DFT results

According to DFT-PBEsol, HfGeO₄ in P-42₁m (constrained to the HfTiO₄ lattice) has a static permittivity of 27.6.

According to PBE+D3, SrS in Fm-3m (on the lattice of SrSe) has a static permittivity of 15.5. As measured, unstrained SrS (Fm-3m) has a static permittivity of 9.4.

According to PBE+D3(BJ), Ti2CO2 in I-4m2 (remark: doubtful) has a static permittivity of 19.2.

At the DFT-r2SCAN level, macedonite (TiPbO₃) (under biaxial strain of +2% in the (001) plane, other dimensions fixed) shows a static permittivity of 43.5. In experiments on unstrained TiPbO3 (perovskite, P4mm), the static permittivity is 190 (practical ceramic, possibly modified).

According to DFT-PBEsol, ordered AlP₀.₅As₀.₅ in R3m has a static permittivity of 11.0.

At the DFT (LDA) level, Na2O in Fm-3m (+1.2% uniaxial strain along [111]) shows a static permittivity of 6.7. In experiments on unstrained Na2O (Fm-3m), the static permittivity is 15 (at 450 MHz).

At the DFT-r2SCAN level, ThCN in C2/m (+1% biaxial strain in the (100) plane) shows a static permittivity of 19.9.

According to r²SCAN+D3(BJ)-ATM, tetragonal perovskite NbKO₃ (uniaxially strained by -2.25% along [110], zero transverse strain) has a static permittivity of 474.8. In experiments on unstrained NbKO3 (perovskite, Amm2), the static permittivity is 700 (298 K).

According to DFT-PBEsol, ordered Ge₂.₅Si₀.₅N₄ in R-3m has a static permittivity of 14.8.

According to DFT-r2SCAN, Ga₂ScN₃ in Imm2 has a static permittivity of 11.1.

According to DFT-r2SCAN, CaI₂ in Pnnm (uniaxial [010] strain of -0.8%) has a static permittivity of 7.2.

According to DFT-PBEsol, Sc2AlGa3N6 in P2/m has a static permittivity of 60.9.

At the DFT-PBE level, HgNa₂O₂ in I4/mmm ((001) biaxial strain, ε = +2.4%) shows a static permittivity of 8.1.

At the DFT-PBEsol level, defect chalcopyrite Ga₂ZnSe₄ (under biaxial strain of +2% in the (001) plane, other dimensions fixed) shows a static permittivity of 11.1.

At the DFT-PBEsol level, TiSiC₂ in R3m (constrained to the HfSiC₂ lattice) shows a static permittivity of 21.4.

At the DFT-PBEsol level, hexagonal La2O3 in P-3m1 (-0.75% biaxial strain in the (10-10) plane) shows a static permittivity of 25.6. In the lab, unstrained La2O3 (hexagonal, P-3m1) shows a static permittivity of 30.